Formula & Case & Functional & Remark & Result \\
\hline
α-cristobalite SiO2(101) with 4.9 single silanols per nm² & reaction O-Hf(OMe)3* + H → O-Hf(OMe)2* + MeOH (ligand's removal by a hydrogen atom; following O-H* + Hf(OMe)4 → O-Hf(OMe)3* + MeOH; the grafted Hf is bonded to one O and one OH of the surface), 1.63 nm² cell & transition-state theory on RPBE//r2SCAN+rVV10 & not checked against measurements; the products lie above the transition state & log10 of the number of barrier crossings per second per free site from the gas at 1 Torr, 100 °C -2.1; log10 of the number of barrier crossings per second per free site from the gas at 1 Torr, 200 °C -0.6; log10 of the number of barrier crossings per second per free site from the gas at 1 Torr, 300 °C 0.3; log10 of the number of barrier crossings per second per free site from the gas at 1 Torr, 400 °C 0.9 \\
amorphous InGaZnO$_{4}$ (a-InGaZnO$_{4}$) & O atom (neighbours In at 2.07 Å (which has 5 O), In at 2.14 Å (6 O), In at 2.17 Å (6 O)), pristine, quenched model 8, 1 eV broadening, energies calibrated against the measured ZnO peak & LAK with a full core hole on r2SCAN geometries & such values missed their lab check; a learned potential made the glass & O K-edge onset energy (σ = 0.25 Mb) 531.22 eV; center of gravity of the O K-edge absorption from 528 to 548 eV 538.11 eV; energy position of peak 1 of 2 in the O K-edge X-ray absorption near-edge structure 533.0 eV; O K-edge NEXAFS peak energy (2nd peak out of 2) 537.7 eV \\